formula	system	method	remark	result
reaction Ir(EtCp)(CO)2* + H* → Ir(CO)2* + EtCpH* on Ir(111)	EtCpH: 1-ethylcyclopentadiene	harmonic transition-state theory on rev-vdW-DF2	this method missed its lab check on barriers; an adsorbate's ring lies on the surface, and has nearly left its metal; the saddle is only one stage's, and another may be higher; DFT didn't follow the whole path	log10 of the forward rate constant in site⁻¹ s⁻¹ at 200 °C and unit coverages -3.7; log10 of the forward rate constant in site⁻¹ s⁻¹ at 300 °C and unit coverages -0.9; log10 of the forward rate constant in site⁻¹ s⁻¹ at 400 °C and unit coverages 1.0
elementary step SiICH3* → SiCH3* + I* over the silicon-terminated (021) facet of C49-phase TiSi2 (axis convention a < c < b)	-	harmonic transition-state theory on RPBE//rev-vdW-DF2	only an estimate, as no saddle converged	log10(k1/s⁻¹), forward step, T = 200 °C 8.5; log10(k1/s⁻¹), forward step, T = 300 °C 9.2; log10(k1/s⁻¹), forward step, T = 400 °C 9.8; log10(k_rev/s⁻¹) at 300 °C, per site at unit coverages 3.5
reaction MoH2Cp2* + H* → MoH2(Cp)* + CpH* on Mo(321) precovered with 10.8 H per nm²	supercell area of 1.67 nm²	harmonic transition-state theory on rev-vdW-DF2	this method missed its lab check on clean surfaces' barriers; an adsorbate's ring lies on the surface, and has nearly left its metal; a lower path, on which other bonds change too, may exist; only an estimate, as no saddle converged; may be too fast, as any rise to the separated fragments isn't counted	log10 of the forward rate constant in site⁻¹ s⁻¹ at 200 °C and unit coverages -8.3; log10 of the forward rate constant in site⁻¹ s⁻¹ at 300 °C and unit coverages -4.4; log10 of the forward rate constant in site⁻¹ s⁻¹ at 400 °C and unit coverages -1.7
CCHCHCHCC* + O* → CCCHCHCC* + OH* on Rh(100)	-	harmonic transition-state theory on optB88-vdW//rev-vdW-DF2	the same calculation in rev-vdW-DF2 missed its lab check on barriers	log10 of the forward rate constant in site⁻¹ s⁻¹ at 200 °C and unit coverages -2.3; log10 of the forward rate constant in site⁻¹ s⁻¹ at 300 °C and unit coverages 0.3; log10 of the forward rate constant in site⁻¹ s⁻¹ at 400 °C and unit coverages 2.2; log10(k_rev/s⁻¹) at 300 °C, per site at unit coverages 0.0